1. BaSb2B2O7 (space group R32): r²SCAN net moment 0.0 μB per atom
2. TiCrC2 (space group R-3m): PBEsol net moment 0.0 μB per atom